{"compound": "Li2AuSi", "space_group": "F-43m, #216", "method": "optB88-vdW", "computed band gap [eV]": 0.00}